Simulation summary

## gaseous NbCl4(NHMe), name: tetrachloro(methylamido)niobium
G0W0@ωB97X-D3(BJ)//ωB97X-D3(BJ) results
remark: not checked against measurements
EB of occupied level 13 (numbered from the HOMO, degenerate levels grouped): 14.1 eV
EB of occupied level 14 (numbered from the HOMO, degenerate levels grouped): 15.6 eV
EB of occupied level 15 (numbered from the HOMO, degenerate levels grouped): 15.7 eV
EB of occupied level 16 (numbered from the HOMO, degenerate levels grouped): 17.3 eV
EB of occupied level 17 (numbered from the HOMO, degenerate levels grouped): 22.5 eV
EB of occupied level 18 (numbered from the HOMO, degenerate levels grouped): 24.6 eV